Simulation summary

Compound; Method; Remark; Thermodynamic threshold (T = 0 K) [eV]
the gas-phase dissociative ionization e⁻ + SnH3(NEt2) → SnH2(NEt2)⁺ + H + 2 e⁻; r2SCAN-D4//ωB97X-D3(BJ); not checked against measurements; 9.38